{"compound": "Pt3In", "space_group": "C2/m", "method": "HISS", "electronic DOS in a window of about ±0.4 eV centered on the Fermi energy [states/eV per atom]": 0.427}
{"compound": "LaVN2", "space_group": "P31", "method": "mBEEF", "electronic DOS in a window of about ±0.4 eV centered on the Fermi energy [states/eV per atom]": 0.606}
{"compound": "NiCo2Se4", "space_group": "I41/amd", "system": "phosphorus incorporated on the selenium sublattice (P_Se), 1 in every 16 substituted", "method": "HSE06", "electronic DOS in a window of about ±0.4 eV centered on the Fermi energy [states/eV per atom]": 0.382}
{"compound": "Zr3W3Al2C4", "space_group": "P3m1", "system": "tantalum incorporated on the zirconium sublattice (Ta_Zr) (site 2 of 3), 1 in every 12 substituted", "method": "HSE03", "electronic DOS in a window of about ±0.4 eV centered on the Fermi energy [states/eV per atom]": 0.353}
{"compound": "Zr3Ta2C5", "space_group": "C2/m", "method": "optB88-vdW", "electronic DOS in a window of about ±0.4 eV centered on the Fermi energy [states/eV per atom]": 0.263}
{"compound": "Ta3GeN", "space_group": "Cmcm", "system": "neutral Ge-on-N antisite, 30-atom cell", "method": "HSE06", "electronic DOS in a window of about ±0.4 eV centered on the Fermi energy [states/eV per atom]": 0.336}
{"compound": "Ru4SiGe", "space_group": "Pmn21", "method": "r²SCAN", "electronic DOS in a window of about ±0.4 eV centered on the Fermi energy [states/eV per atom]": 0.784, "Ru2Si–Ru2Ge mixing energy (Pnma endmembers as reference) [meV/atom]": 7.317}
{"compound": "RuCu5", "space_group": "Pm", "method": "HSE12", "electronic DOS in a window of about ±0.4 eV centered on the Fermi energy [states/eV per atom]": 0.253}